Cs3Au2Br (P4/mmm); r²SCAN; unit-cell edge length a 4.290 angstrom; unit-cell edge length c 12.93 angstrom; density 6.091 g/cm3; nearest-neighbor distance averaged over all atoms 3.708 angstrom; avg. distance from Br to its 8 NNs 3.720 angstrom
Sc3As2 (R-3m); r²SCAN; electronic density of states near the Fermi level (within about 0.2 eV) 0.809 states/eV per atom